hybrid DFT (HSE06) run on PtTl2Cl6 (#225) finished: theoretical Eg = 2.8 eV
r2SCAN0 run on AlKSi3O8 (#5) finished: theoretical Eg = 7.8 eV